Simulation summary

substitutional H on the Se site in freestanding 1T-ZrSe₂ monolayer by hybrid DFT (HSE06) => stable charge state at midgap Fermi level 1 e, stable charge state, max. 1 e, lower end of the range of stable charges 0.00 e
gas-phase reaction CH3CN → CH2CN + H by ωB97M-V//PBE0-D3(BJ) in PySCF => ΔH_298K of reaction 401.6 kJ mol⁻¹
Pd₂Si in #189, O atoms dispersed at random in the lattice interstices, concentration of 3.2 per 100 host sites by LDA on PBEsol geometries (remark: many defects may have changed form on relaxing; a cell changed shape, which a film might not allow) => g(EF), electronic density of states per atom at the Fermi level 0.25 states/(eV atom)
Ga–O scission by HCl(aq) in a cluster model of In, Ga, Zn or Sn oxide such as IGZO or ITO (Ga(OH)₂(H₂O)–OSn(OH)₃), microsolvated by 3 additional H2O, c(preassociated etchant) = 1 mol/L, entering ligand first adds to the metal center by ωB97M-V/SMD//B3LYP-D4 (remark: this method missed its lab check; includes the metal's uptake of water; the metal may hold too few waters; forms with a further bridge, which can be much lower, were left out) => ΔG of the reactant complex vs. separated reactants (25 °C) -96.2 kJ mol⁻¹, activation free energy ΔG‡ from the isolated reactants to TS1 at 25 °C (H transfer with formation of the Ga-Cl bond) -81.1 kJ mol⁻¹, ΔG of the intermediate vs. separated reactants (bond intact, new ligand other than H2O on the metal, 25 °C) -105.8 kJ mol⁻¹, ΔG of the product complex vs. separated reactants (25 °C) -98.9 kJ mol⁻¹
dissociative ionization of gas-phase MoO₂ClBr by electron impact to give MoO₂Cl⁺ + Br + 2e⁻ by B2GP-PLYP-D3(BJ)//ωB97X-D3(BJ) (remark: not checked against measurements) => 0 K thermochemical threshold energy 12.87 eV
densified amorphous SiO2, one CO2 molecule, at one cell's lowest site, centred 2.66 Å from the nearest atom of the undisturbed glass, closest contact C to O 2.73 Å, at rest by r2SCAN+rVV10 (remark: the glass is a bond-switching model) => highest harmonic frequency of the guest (host atoms fixed) 2410 cm^-1, 2nd highest guest harmonic frequency in the frozen-host approximation 1350 cm^-1, ω_harm of the guest (3rd highest mode, fixed host) 640 cm^-1, ω_harm of the guest (4th highest mode, fixed host) 630 cm^-1, ω_harm of the guest (5th highest mode, fixed host) 200 cm^-1, ω_harm of the guest (6th highest mode, fixed host) 120 cm^-1
low-density a-InGaZnO₄ (ρ = 5.53 g/cm³), O atom (bonded to 2 Ga and 1 Zn at 1.84 to 2.01 Å), defect-free, melt-quenched sample 5 by LAK on r2SCAN geometries (remark: such values missed their lab check; a learned potential made the glass) => oxygen-17 quadrupolar coupling C_Q 4.17 MHz
amorphous Ga-Zn mixed oxide with a molar Ga-to-Zn ratio of 2:1, Zn atom (bonded to 4 O; 3.41 Å from the defect) at an O vacancy holding one H (charge -1; as H on metal; the missing O was bonded to 2 Ga and 2 Zn; nearest metals Ga at 1.1 Å, Ga at 1.7 Å, Zn at 2.5 Å, Ga at 3.2 Å and Zn at 3.4 Å) by DFT (r2SCAN) (remark: not checked against measurements; a learned potential made the glass; metals trap two of the electrons, and in HSE06 such forms are almost never as stable as charge +1; includes a lasting rearrangement of the glass; without the cell's charged background, about 0.2 eV higher per unit of positive charge; with the core hole its sign may differ) => initial-state zinc 1s core-electron binding energy minus its mean value in the film without defects 0.06 eV, initial-state ΔBE(Zn 1s) vs. the same atom without the defect 0.08 eV